Relaxed structures from a DFT study of N on Si's site at the Si core of the 90° Shockley partial in SiC (F-43m)

They can include metastable forms and reference structures, such as a clean host or a free molecule. Learned potentials proposed many of the starting structures, and made any amorphous part.

The defect in the dipole's cell (C288NSi287, net moment 1 μB), relaxed in r2SCAN:
576
Lattice="15.0888 -15.1411 0.0158 16.9147 15.1411 -0.0209 0 0 12.3218" pbc="T T T"
Si 17.464 -12.283 0.012
C 17.399 -10.397 0.013
Si 13.839 -9.778 0.011
Si 19.152 -9.747 0.014
C 8.442 -7.876 0.012
C 13.825 -7.883 0.009
C 19.141 -7.874 0.01
Si 15.61 -7.256 0.011
Si 20.908 -7.255 0.01
C 15.646 -5.365 0.011
C 20.929 -5.383 0.012
Si 22.701 -4.787 0.027
Si 17.434 -4.739 0.009
C 22.753 -2.901 0.027
C 27.848 -2.915 0.007
C 12.19 -2.82 0.001
C 17.538 -2.849 0.006
Si 14.029 -2.197 0.006
C 14.284 -0.313 0.006
C 16.275 2.21 0.002
C 27.27 2.159 0.003
C 5.878 2.273 0.031
C 11.074 2.349 0.004
Si 18.078 2.843 -0.003
Si 29.046 2.831 -0.009
Si 12.825 2.9 0.008
C 18.154 4.735 0.002
C 23.549 4.685 0.027
C 12.869 4.766 0.012
Si 25.351 5.335 0.002
Si 9.348 5.392 -0.002
Si 14.631 5.38 0.007
Si 19.95 5.358 0.004
C 9.343 7.245 0.005
C 14.64 7.258 0.008
C 19.969 7.258 0
Si 11.107 7.854 0.025
Si 16.404 7.892 0
Si 21.757 7.896 0.002
C 16.37 9.781 -0.006
C 21.734 9.801 -0.011
Si 12.83 10.357 0.006
Si 18.136 10.418 -0.012
Si 6.044 0.391 0.051
Si 10.907 0.503 0.144
Si 23.544 2.758 0.065
C 11.084 9.717 0.05
Si 24.523 -2.323 0.172
C 25.057 -0.499 0.606
Si 8.809 0.514 1.161
C 26.591 -0.492 1.313
C 9.408 -2.725 1.444
C 13.057 -12.934 1.543
Si 14.819 -12.296 1.548
C 14.742 -10.406 1.55
C 20.032 -10.36 1.548
C 11.13 -7.883 1.545
C 21.778 -7.879 1.548
Si 12.931 -7.252 1.55
C 12.966 -5.351 1.55
C 7.548 -5.288 1.536
Si 9.366 -4.654 1.504
C 20.149 -2.871 1.545
C 3.828 -2.81 1.546
Si 16.694 -2.208 1.545
Si 11.335 -2.148 1.529
C 22.17 -0.382 1.492
C 16.93 -0.321 1.532
Si 18.757 0.309 1.502
Si 30.184 0.313 1.5
C 3.263 2.232 1.537
C 13.648 2.22 1.548
C 18.958 2.198 1.531
C 8.453 2.326 1.477
Si 15.425 2.85 1.546
Si 20.793 2.805 1.535
Si 4.981 2.916 1.543
Si 10.204 2.95 1.535
C 15.496 4.737 1.546
C 20.846 4.711 1.542
C 26.244 4.669 1.537
C 10.223 4.799 1.548
Si 6.698 5.407 1.522
Si 17.276 5.369 1.543
C 17.292 7.261 1.541
C 22.667 7.257 1.545
Si 13.751 7.875 1.55
Si 19.073 7.894 1.539
C 13.717 9.752 1.549
C 19.043 9.79 1.532
Si 15.467 10.398 1.535
Si 20.823 10.435 1.53
C 15.377 12.284 1.519
Si 17.118 12.933 1.514
C 16.908 14.825 1.497
Si 11.132 -9.801 1.551
Si 16.509 -9.773 1.554
C 16.494 -7.886 1.552
Si 18.265 -7.255 1.553
Si 23.548 -7.291 1.558
Si 7.544 -7.224 1.553
C 18.294 -5.373 1.551
C 23.544 -5.444 1.564
Si 20.068 -4.756 1.552
Si 25.293 -4.836 1.628
Si 14.772 -4.73 1.551
C 14.876 -2.837 1.553
Si 21.924 -2.273 1.557
Si 26.967 -2.328 1.554
Si 5.612 -2.141 1.554
C 5.33 -0.259 1.613
C 11.752 -0.297 1.594
Si 3.488 0.348 1.553
Si 13.495 0.329 1.565
Si 26.27 2.729 1.55
Si 22.654 5.332 1.565
Si 11.992 5.383 1.551
C 11.992 7.246 1.561
C 25.264 -2.993 1.716
C 24.383 2.109 1.656
Si 23.919 0.233 1.87
C 9.087 -0.274 2.886
Si 8.598 -2.102 3.017
C 29.283 -0.335 3.001
Si 21.338 0.268 3.022
Si 27.404 0.266 2.959
Si 7.58 2.951 3.024
C 15.716 -12.927 3.088
Si 17.466 -12.288 3.097
C 12.052 -10.42 3.088
C 17.398 -10.404 3.095
Si 13.837 -9.782 3.09
Si 19.151 -9.762 3.099
C 8.442 -7.881 3.091
C 13.825 -7.887 3.089
C 19.134 -7.891 3.096
Si 15.611 -7.259 3.093
Si 20.897 -7.274 3.09
Si 10.236 -7.228 3.082
C 15.646 -5.368 3.091
C 20.905 -5.418 3.092
C 10.255 -5.299 3.068
Si 22.67 -4.846 3.097
Si 12.079 -4.702 3.089
Si 17.433 -4.742 3.092
Si 6.652 -4.636 3.085
C 22.676 -3.02 3.093
C 17.534 -2.853 3.088
C 27.85 -2.902 3.1
C 12.161 -2.803 3.1
C 6.646 -2.671 3.077
Si 2.868 -2.198 3.079
Si 14.02 -2.191 3.096
Si 19.324 -2.227 3.083
C 2.619 -0.307 3.068
C 14.288 -0.308 3.12
C 19.542 -0.337 3.061
Si 0.823 0.322 3.06
Si 10.858 0.348 3.096
Si 16.098 0.322 3.092
C 11.016 2.238 3.068
C 16.283 2.21 3.084
C 21.656 2.156 3.098
C 27.245 2.165 3.062
C 5.825 2.355 3.083
Si 18.085 2.84 3.077
Si 29.035 2.82 3.058
Si 12.79 2.855 3.083
C 12.847 4.736 3.09
C 18.158 4.734 3.08
C 23.545 4.683 3.127
C 7.582 4.804 3.053
Si 25.352 5.331 3.083
Si 9.345 5.401 3.082
Si 14.619 5.363 3.086
Si 19.956 5.358 3.083
C 14.63 7.245 3.088
C 9.34 7.254 3.089
C 19.977 7.265 3.078
Si 11.109 7.848 3.107
Si 16.397 7.883 3.081
Si 21.771 7.907 3.082
C 11.092 9.701 3.132
C 16.361 9.771 3.075
C 21.762 9.83 3.07
Si 12.829 10.359 3.095
Si 18.125 10.407 3.07
C 18.027 12.296 3.058
Si 14.468 12.918 3.051
Si 6.017 0.505 3.2
Si 23.532 2.759 3.185
Si 24.357 -2.348 3.269
C 23.843 -0.514 3.733
Si 8.106 0.513 4.246
C 22.303 -0.504 4.407
C 26.735 -0.38 4.544
C 13.039 -12.938 4.62
Si 14.811 -12.302 4.628
C 14.738 -10.411 4.632
C 20.034 -10.374 4.648
Si 11.15 -9.779 4.629
Si 16.509 -9.78 4.637
C 11.139 -7.87 4.623
C 16.491 -7.893 4.635
C 21.779 -7.883 4.629
Si 18.264 -7.27 4.64
Si 23.548 -7.284 4.644
Si 7.543 -7.232 4.632
Si 12.935 -7.247 4.628
C 12.97 -5.35 4.625
C 18.29 -5.387 4.636
C 23.545 -5.43 4.65
C 7.549 -5.304 4.624
Si 20.062 -4.772 4.631
Si 9.362 -4.662 4.62
Si 14.774 -4.731 4.63
C 20.135 -2.897 4.627
C 3.805 -2.834 4.615
C 14.881 -2.841 4.631
C 9.399 -2.734 4.616
Si 21.906 -2.331 4.615
Si 26.961 -2.272 4.631
Si 16.695 -2.208 4.628
Si 5.574 -2.15 4.612
C 5.156 -0.29 4.633
C 16.93 -0.322 4.629
Si 3.413 0.328 4.631
Si 18.736 0.312 4.608
Si 30.151 0.309 4.563
C 3.256 2.223 4.624
C 13.632 2.221 4.628
C 18.945 2.203 4.621
C 8.441 2.321 4.554
Si 15.419 2.845 4.623
Si 20.773 2.818 4.623
Si 26.34 2.808 4.635
Si 4.981 2.9 4.637
Si 10.194 2.901 4.605
C 15.492 4.733 4.625
C 20.838 4.719 4.627
C 26.279 4.713 4.62
C 10.216 4.767 4.617
Si 22.646 5.341 4.647
Si 6.7 5.398 4.604
Si 11.984 5.37 4.632
Si 17.273 5.364 4.622
C 11.987 7.236 4.643
C 17.289 7.254 4.62
C 22.664 7.259 4.627
Si 13.748 7.867 4.63
Si 19.069 7.885 4.619
C 13.716 9.741 4.628
C 19.036 9.778 4.61
Si 15.462 10.395 4.614
Si 20.814 10.42 4.609
C 15.368 12.285 4.598
Si 17.109 12.93 4.595
C 16.881 14.823 4.569
Si 25.302 -4.826 4.687
C 25.279 -2.974 4.741
Si 11.289 -2.153 4.655
C 11.56 -0.267 4.705
Si 13.423 0.34 4.656
C 24.558 2.143 4.741
Si 24.989 0.259 4.953
C 7.819 -0.287 5.95
C 6.526 -2.812 6.149
Si 8.315 -2.137 6.088
C 19.63 -0.341 6.107
C 29.361 -0.339 6.121
Si 6.043 0.344 6.127
Si 21.51 0.258 6.051
Si 27.568 0.264 6.079
C 5.886 2.231 6.149
C 21.688 2.157 6.139
Si 7.589 2.933 6.106
C 7.579 4.787 6.136
Si 18.125 10.406 6.15
C 18.026 12.294 6.138
Si 14.471 12.907 6.14
C 15.712 -12.93 6.17
Si 17.467 -12.296 6.18
C 12.055 -10.413 6.171
C 17.401 -10.41 6.181
Si 13.838 -9.779 6.172
Si 19.163 -9.787 6.196
C 8.442 -7.88 6.174
C 13.824 -7.883 6.17
C 19.146 -7.901 6.186
Si 15.609 -7.257 6.173
Si 20.909 -7.266 6.173
Si 10.239 -7.236 6.164
C 15.645 -5.366 6.172
C 20.928 -5.39 6.175
C 10.268 -5.322 6.152
Si 22.7 -4.791 6.189
Si 6.6 -4.697 6.162
Si 12.087 -4.713 6.166
Si 17.433 -4.74 6.172
C 17.537 -2.85 6.168
C 22.753 -2.904 6.188
C 27.845 -2.917 6.168
C 12.187 -2.82 6.168
Si 2.87 -2.2 6.163
Si 14.026 -2.198 6.171
Si 19.335 -2.225 6.158
C 2.59 -0.316 6.167
C 14.273 -0.314 6.178
Si 0.8 0.318 6.151
Si 16.08 0.321 6.161
C 16.272 2.209 6.165
C 27.268 2.159 6.165
C 11.066 2.343 6.162
Si 18.076 2.84 6.159
Si 23.543 2.757 6.226
Si 29.045 2.83 6.153
Si 12.818 2.896 6.168
C 18.151 4.731 6.164
C 23.548 4.683 6.188
C 12.865 4.762 6.172
Si 25.351 5.333 6.164
Si 9.344 5.386 6.155
Si 14.627 5.376 6.168
Si 19.948 5.354 6.166
C 9.34 7.24 6.164
C 14.635 7.253 6.169
C 19.965 7.251 6.162
Si 11.104 7.851 6.185
Si 16.399 7.886 6.161
Si 21.755 7.887 6.164
C 11.082 9.714 6.211
C 16.361 9.772 6.155
C 21.73 9.787 6.151
Si 12.828 10.355 6.167
Si 24.523 -2.325 6.333
Si 10.884 0.499 6.313
C 25.056 -0.5 6.767
Si 8.767 0.515 7.337
C 26.591 -0.494 7.476
C 9.401 -2.716 7.617
C 5.196 -0.345 7.568
C 8.446 2.333 7.631
C 13.054 -12.935 7.706
Si 14.817 -12.297 7.71
C 20.059 -10.456 7.742
C 14.74 -10.407 7.712
Si 11.131 -9.802 7.712
Si 16.509 -9.775 7.715
C 11.129 -7.883 7.708
C 16.493 -7.889 7.712
C 21.776 -7.899 7.709
Si 12.93 -7.253 7.711
Si 18.266 -7.264 7.716
Si 23.545 -7.301 7.718
Si 7.544 -7.228 7.716
C 23.541 -5.452 7.725
C 12.965 -5.351 7.711
C 18.294 -5.379 7.712
C 7.549 -5.295 7.701
Si 20.068 -4.76 7.713
Si 9.363 -4.651 7.67
Si 14.771 -4.731 7.712
C 20.149 -2.874 7.706
C 3.812 -2.831 7.708
C 14.876 -2.838 7.714
Si 21.924 -2.275 7.718
Si 26.965 -2.33 7.715
Si 11.325 -2.151 7.695
Si 16.693 -2.208 7.706
Si 5.598 -2.148 7.702
C 22.17 -0.384 7.652
C 16.929 -0.321 7.693
Si 3.458 0.323 7.705
Si 13.471 0.327 7.735
Si 18.756 0.309 7.664
Si 30.174 0.311 7.668
C 3.266 2.207 7.703
C 13.637 2.217 7.711
C 18.957 2.198 7.693
Si 26.269 2.729 7.712
Si 5.027 2.765 7.735
Si 15.418 2.847 7.707
Si 20.793 2.804 7.696
Si 10.197 2.95 7.69
C 15.492 4.734 7.708
C 20.845 4.709 7.704
C 26.244 4.668 7.698
C 10.219 4.797 7.707
Si 22.653 5.33 7.727
Si 6.699 5.38 7.682
Si 11.989 5.381 7.712
Si 17.272 5.366 7.704
C 11.989 7.243 7.722
C 17.288 7.256 7.702
C 22.667 7.254 7.708
Si 13.748 7.873 7.711
Si 19.069 7.888 7.699
C 13.714 9.749 7.711
C 19.036 9.781 7.692
Si 15.463 10.395 7.696
Si 20.815 10.425 7.69
C 15.371 12.28 7.682
Si 17.11 12.93 7.678
C 16.886 14.821 7.673
Si 25.291 -4.841 7.789
C 11.712 -0.296 7.776
C 24.383 2.108 7.817
C 25.263 -2.996 7.877
Si 23.919 0.232 8.03
C 8.959 -0.23 9.085
Si 27.403 0.265 9.123
C 15.72 -12.926 9.248
C 12.051 -10.421 9.249
Si 13.835 -9.782 9.25
C 13.824 -7.887 9.249
Si 20.897 -7.282 9.249
Si 10.235 -7.226 9.244
C 10.255 -5.297 9.231
Si 17.432 -4.741 9.25
Si 6.649 -4.631 9.242
C 17.534 -2.852 9.246
C 6.648 -2.663 9.223
Si 2.871 -2.19 9.239
Si 19.324 -2.227 9.243
Si 8.566 -2.084 9.179
C 2.623 -0.306 9.237
C 19.543 -0.338 9.221
C 29.28 -0.335 9.169
Si 0.826 0.323 9.224
Si 21.338 0.267 9.182
C 11.001 2.243 9.231
C 16.281 2.21 9.244
C 27.244 2.165 9.224
Si 18.083 2.84 9.238
Si 29.034 2.82 9.22
Si 7.603 2.948 9.195
Si 12.781 2.854 9.245
C 18.158 4.735 9.241
C 7.576 4.793 9.22
Si 25.352 5.331 9.246
Si 9.345 5.395 9.246
Si 14.617 5.362 9.247
Si 19.956 5.359 9.244
C 14.63 7.245 9.249
C 19.977 7.266 9.239
Si 16.397 7.884 9.242
Si 21.771 7.909 9.243
C 16.362 9.771 9.236
C 21.763 9.833 9.23
Si 18.127 10.41 9.23
C 18.029 12.299 9.219
Si 14.467 12.917 9.214
Si 17.47 -12.286 9.252
C 17.398 -10.405 9.252
Si 19.159 -9.785 9.256
C 8.441 -7.88 9.254
C 19.138 -7.906 9.252
Si 15.609 -7.258 9.251
C 15.646 -5.369 9.25
C 20.905 -5.423 9.252
Si 22.67 -4.849 9.258
Si 12.079 -4.702 9.251
C 22.676 -3.023 9.254
C 27.849 -2.903 9.263
C 12.16 -2.805 9.261
Si 14.019 -2.193 9.257
C 14.284 -0.309 9.278
Si 16.095 0.321 9.251
Si 10.797 0.36 9.273
C 21.657 2.156 9.259
Si 23.532 2.758 9.346
C 12.844 4.735 9.251
C 23.545 4.683 9.289
C 9.337 7.248 9.251
Si 11.107 7.845 9.268
C 11.091 9.698 9.294
Si 12.828 10.358 9.256
Si 24.356 -2.349 9.43
C 5.911 2.143 9.371
N 6.258 0.688 9.817
C 23.843 -0.514 9.894
Si 7.968 0.568 10.434
C 22.303 -0.504 10.567
Si 5.613 -2.08 10.728
C 26.734 -0.38 10.707
C 5.311 -0.133 10.722
Si 30.158 0.31 10.727
Si 3.486 0.373 10.74
C 8.443 2.327 10.733
C 16.895 14.826 10.737
C 13.042 -12.937 10.781
Si 14.813 -12.3 10.786
C 14.737 -10.409 10.791
C 20.041 -10.377 10.803
Si 11.15 -9.779 10.79
Si 16.506 -9.776 10.792
C 11.14 -7.87 10.783
C 16.49 -7.89 10.792
C 21.78 -7.882 10.791
Si 18.262 -7.264 10.79
Si 23.549 -7.284 10.807
Si 7.543 -7.225 10.793
Si 12.936 -7.248 10.788
C 12.971 -5.351 10.786
C 18.289 -5.383 10.79
C 23.545 -5.43 10.811
C 7.547 -5.292 10.784
Si 20.061 -4.771 10.789
Si 25.302 -4.826 10.848
Si 9.36 -4.652 10.78
Si 14.775 -4.731 10.79
C 20.135 -2.896 10.786
C 3.838 -2.786 10.772
C 14.883 -2.842 10.79
C 9.392 -2.719 10.772
Si 21.906 -2.331 10.775
Si 26.961 -2.272 10.793
Si 11.285 -2.151 10.813
Si 16.696 -2.208 10.787
C 16.934 -0.321 10.786
Si 13.421 0.34 10.811
Si 18.738 0.313 10.767
C 3.265 2.248 10.779
C 13.631 2.222 10.788
C 18.946 2.204 10.781
Si 15.42 2.846 10.783
Si 20.774 2.82 10.783
Si 26.34 2.809 10.797
Si 4.999 2.897 10.826
Si 10.195 2.903 10.774
C 15.493 4.736 10.786
C 20.839 4.721 10.788
C 26.279 4.714 10.781
C 10.216 4.768 10.782
Si 22.647 5.344 10.809
Si 6.702 5.401 10.77
Si 11.985 5.371 10.795
Si 17.276 5.368 10.782
C 11.988 7.237 10.804
C 17.294 7.261 10.781
C 22.664 7.263 10.788
Si 13.749 7.869 10.791
Si 19.076 7.896 10.779
C 13.719 9.743 10.79
C 19.049 9.797 10.77
Si 15.465 10.399 10.775
Si 20.831 10.447 10.768
C 15.374 12.289 10.76
Si 17.116 12.935 10.756
C 25.279 -2.974 10.902
C 11.55 -0.266 10.856
C 24.558 2.143 10.902
Si 24.988 0.259 11.115
C 7.804 -0.264 12.125
Si 8.316 -2.122 12.25
Si 21.511 0.259 12.212
Si 27.569 0.265 12.24
C 15.717 -12.925 12.327
C 12.056 -10.413 12.331
Si 10.24 -7.235 12.323
C 10.27 -5.322 12.308
Si 6.599 -4.676 12.319
Si 12.089 -4.712 12.324
C 6.523 -2.777 12.301
Si 2.895 -2.183 12.317
Si 19.336 -2.224 12.318
C 2.683 -0.294 12.305
C 19.63 -0.34 12.267
C 29.363 -0.338 12.281
Si 0.842 0.325 12.301
Si 16.086 0.321 12.317
C 21.689 2.158 12.3
Si 7.59 2.95 12.283
C 7.582 4.8 12.304
C 18.046 12.31 12.298
Si 14.474 12.909 12.301
